[BEEF-vdW] Mg2Zn3Se4Te in R3m, neutral Mg vacancy (next to 1 Se and 3 Te), 40-atom cell, from the pure elements (remark: doubtful): defect formation enthalpy ΔHf = 2.92 eV
[optB86b-vdW] Ca2MgPt7P3 in I-4m2, neutral Mg interstitial, 26-atom cell, from the pure elements (remark: doubtful: it includes the strain energy of another functional's geometry): defect formation enthalpy ΔHf = -0.13 eV
[MACE-MPA-0 (machine-learned potential)] ScPdCuSn in #216, neutral interstitial H, 32-atom cell, from the pure elements: defect formation enthalpy ΔHf = 0.54 eV
[r2SCAN+SOC] Zr4RuPd in #123, neutral Pd-on-Ru antisite, 24-atom cell, from the pure elements: defect formation enthalpy ΔHf = -0.10 eV